NiSeO3(110) in #62, outermost layer a half-occupied layer of Se2O2, subsurface O | r²SCAN+U | outward relaxation of surface Se atoms relative to the slab center -0.01 angstrom | outward relaxation of surface O atoms relative to the slab center -0.12 angstrom
Cu2Al2TeS3 in #5, substitutional magnesium on the copper site (MgCu), growth conditions giving the lowest defect formation energy | r²SCAN with HSE06 band edges (remark: further charges may be stable) | midgap formation energy 0.67 eV
Rh6Sn5B2(0001) in #189, outermost layer 3 Rh, subsurface Sn3B | DFT-r2SCAN | work function φ 4.19 eV
SnC2O4 in C2/c, (20-3) surface, ending in O over C, from the bulk band edges | DFT-HSE06 | VBM depth below vacuum 7.19 eV
wurtzite GaN, substitutional calcium on the gallium site adjacent to a gallium interstitial (Ca(Ga)–Ga(i)) | DFT-HSE06 | metastable donor level (+/0) above E_v 2.61 eV | metastable donor level (+/0) below E_c 0.59 eV
Ag2PdF6(101) in #136, outermost layer AgF, subsurface F, from the bulk band edges | DFT-HSE06 | electron affinity χ 5.66 eV
Li3NbO4 in I-43m, interstitial O | r²SCAN with HSE06 band edges | double donor level (2+/+) above E_v 0.85 eV | double donor level (2+/+) below E_c 4.66 eV | donor level (+/0) above E_v 1.23 eV | donor level (+/0) below E_c 4.29 eV | transition level (0/2−) above E_v 3.52 eV | transition level (0/2−) below E_c 2.00 eV
ZnSe2O5 in #60, substitutional fluorine on the oxygen site (FO), multiplicity 4, Wyckoff letter c, fractional position 0, 0.43, 0.25 | r²SCAN with HSE06 band edges | free-to-bound emission linewidth at room temperature (hole capture in charge state 0) 0.72 eV
trigonal Mg3Bi2(0001), outermost layer a half-occupied layer of Mg, subsurface Bi, from the bulk band edges | r²SCAN+rVV10 | electron affinity χ 3.49 eV
HgCd7Te8 in #216 | r²SCAN+rVV10 | calculated band gap 0.86 eV
Sr2.238Ca0.762SnO in #221, chemically disordered alloy | r²SCAN+rVV10 | mean atomic volume 25.7 Å^3/atom
InP in F-43m, Al migration by the interstitial mechanism, zinc-blende, charge +1 | DFT-r2SCAN | migration barrier in all three dimensions 0.88 eV